Calculated properties

Formula & Space group & Functional & Remark & Harmonic mean of the directional hole effective masses [m_0] \\
\hline
orthorhombic RbAlS2 & Ama2 & GGA-PBEsol & doubtful & 2.226 \\